First-principles data

S segregated to the Σ11 (332)[11̄0] symmetric tilt GB in face-centred cubic Cu, solute concentration per unit boundary area: 0.83 nm⁻² by r²SCAN (remark: this method missed its lab check) → segregation energy at the most favorable segregation site, referenced to the lowest-energy bulk Cu site (negative means segregation is favorable) -0.68 eV